First-principles data

Calculations on Ni$_5$PtO$_8$ (P4$_3$32) with DFT-r2SCAN yield a magnetization M of 0.0 Bohr magnetons per atom.

With GW (G0W0@r2SCAN), we obtain for Mg$_5$Ga$_6$SnSe$_9$S$_6$ (P31m) (start: r²SCAN) a computed bandgap energy of 0.9 eV.